Simulation summary

1. ordered AuGa1.75Al0.25 (Amm2), neutral Au vacancy (V_{Au}) (next to 2 Al and 6 Ga), vs. pure elements, 24 atoms/cell: PET-OMAD-S (machine-learned potential) formation energy 1.64 eV
2. InAlCTe (R3m), neutral C vacancy (V_{C}), vs. pure elements, 28 atoms/cell: PET-OMat-S (machine-learned potential) formation energy -0.55 eV